First-principles data

At the PBEsol level, SnLiAs [#166] (-2% biaxial strain in the (10-10) plane) (remark: without LO-TO splitting) shows a highest phonon wavenumber at q = 0 (without LO–TO splitting) of 351 1/cm. At the vdW-DF-C09 level, SnInAg [#46] (remark: without LO-TO splitting) shows a highest phonon wavenumber at q = 0 (without LO–TO splitting) of 175 1/cm. At the PBEsol level, Cu2BaSe2 [#141] (remark: without LO-TO splitting) shows a highest phonon wavenumber at q = 0 (without LO–TO splitting) of 313 1/cm. According to PBEsol, Rb2HgBr3Cl [Cm] (on the lattice of K2HgBr3Cl) (remark: without LO-TO splitting) has a highest phonon wavenumber at q = 0 (without LO–TO splitting) of 248 1/cm. According to PET-MAD-S 1.6 (machine-learned potential), SnGaKS4 [#82] (remark: without LO-TO splitting) has a highest phonon wavenumber at q = 0 (without LO–TO splitting) of 367 1/cm. At the PBEsol level, Sc2Te [#139] (remark: without LO-TO splitting) shows a highest phonon wavenumber at q = 0 (without LO–TO splitting) of 289 1/cm. According to HSE06, Bi2MgO6 [#162] (remark: without LO-TO splitting) has a highest phonon wavenumber at q = 0 (without LO–TO splitting) of 596 1/cm. According to r²SCAN, BiLaO2Te [#107] (on the lattice of LaYO2Te) (remark: without LO-TO splitting) has a highest phonon wavenumber at q = 0 (without LO–TO splitting) of 421 1/cm.